compound  symmetry  system  theory  result
AuNiPdSn  P3m1  (11-20) surface, 8.0 Å film  GGA-PBEsol  work function 4.73 eV
HfTiN2  Pmmn  -  r²SCAN  lattice constant a 3.115 Å; lattice constant b 4.395 Å; lattice constant c 6.206 Å; density 9.941 g/cm³; mean distance to the nearest neighbour 2.162 Å; shortest distance between two atoms 2.137 Å